- Al9O12(NO2)F2 (P1): r2SCAN+rVV10 bulk modulus 82 GPa
- calcium zirconium nitride Ca₄ZrN₃ (#166): DFT-r2SCAN bulk modulus 61 GPa
- cesium indium telluride CsInTe₂ (#122): r2SCAN+rVV10 bulk modulus 18 GPa
- mercury tin fluoride HgSnF₆ (#2): DFT-r2SCAN bulk modulus 51 GPa